rhombohedral Ga6YLa2 (R-3m) by BEEF-vdW => DOS within ~0.4 eV of EF 0.541 states/eV per atom, alloy formation enthalpy from the P6/mmm parent compounds LaGa2 and YGa2 9.982 meV/atom
cubic InCuNi4 (F-43m), neutral In monovacancy (VIn), 24-atom host supercell by TASK (remark: not the ground state; doubtful) => DOS within ~0.4 eV of EF 0.938 states/eV per atom
monoclinic PdTe5 (P2/m), substitutional Pb impurity at the Pd site (PbPd), 1-in-4 replacement by r2SCAN+rVV10 => DOS within ~0.4 eV of EF 0.461 states/eV per atom
MgYAg6 (C2/m), Ta substituting for Y, 1 in 4 by DFT-HSE06 => DOS within ~0.4 eV of EF 0.296 states/eV per atom
orthorhombic Al3Y2 (Cmcm) by DFT-HSE06 => DOS within ~0.4 eV of EF 0.549 states/eV per atom
cubic Laves phase Co2Ti, substitutional La impurity at the Ti site (LaTi), 1-in-8 replacement by r2SCAN+SOC => DOS within ~0.4 eV of EF 1.298 states/eV per atom
orthorhombic SnCuPd2 (Pmmm), neutral Cu monovacancy (VCu) (next to 8 Pd and 4 Sn), 32-atom host supercell by DFT-HSE06 => DOS within ~0.4 eV of EF 0.358 states/eV per atom
rhombohedral CuY2Mg3 (R-3m) by HISS => DOS within ~0.4 eV of EF 0.632 states/eV per atom